LAK on r2SCAN geometries gives an O atom (bonded to 1 In, 1 Ga and 1 Zn; 3.98 Å from the defect) at an O vacancy holding one H (charge -1; as H on metal; the missing O was bonded to 2 In and 1 Zn; nearest metals In at 2.0 Å, In at 2.1 Å, Zn at 2.4 Å, Ga at 2.8 Å and Ga at 2.9 Å) in InGaZnO4 with an amorphous structure (remark: such values missed their lab check; a learned potential made the glass; metals trap two of the electrons, and in HSE06 such forms are almost never as stable as charge +1) a quadrupole coupling C_Q of ¹⁷O of 4.11 MHz.
r²SCAN gives an O atom (bonded to 3 In at 2.00 to 2.07 Å) in amorphous In-Ga-Zn oxide (In:Ga:Zn = 2:1:1) (defect-free, quenched sample 1) (remark: such values missed their lab check; a learned potential made the glass) a quadrupole coupling C_Q of ¹⁷O of 5.08 MHz and a field-gradient asymmetry η of 0.38.